Simulation summary

* SnGe3 in P3m1, +0.5% biaxial strain in the (11-20) plane: DFT-LDA near-Fermi-level density of states (DOS, window half-width ≈ 0.2 eV) 0.092 states/eV per atom, strain-induced change in total energy 0.413 meV/atom, average of the two in-plane principal stresses (tension taken as positive) 0.667 GPa